Simulation summary

| formula | symmetry | system | functional | DFT-PBEsol per-axis ⟨u²⟩^(1/2) of Zn at T = 298 K [Å] |
|---|---|---|---|---|
| Ir2ZnAl | P4/mmm | element: Zn | PBEsol, harmonic | 0.066 |